First-principles data

formula  space group  case  method  volume [Å³/atom]
Ta3Ti  P4/nmm  -  r²SCAN  17.8
GaInCa2N2  P4mm  at 6 GPa  PET-OMat-S (machine-learned potential)  16.3